Argon trapped by the nitrogen vacancy in TiN (Fm3̄m) (6 Ti and 12 N around the argon atom) was studied in r2SCAN, where its d_min(Ar-Ti) equals 2.43 Å, its d_min(Ar-N) equals 2.98 Å and its off-center displacement of Ar from the vacancy at the nearest ideal N site equals 0.00 Å.